{"formula": "W", "sg": "Im-3m", "case": "Mn_W at the (112) CTB", "xc": "r²SCAN", "magnetic moment of Mn at the site nearest the fault plane [μ_B]": 3.16, "local magnetic moment on Mn in the bulk-like region away from the fault [μ_B]": 3.13}